Compound  Symmetry  Functional  Formation energy per atom [eV per atom]
SrMg2AlN3  Pnnm  DFT (r2SCAN)  -1.07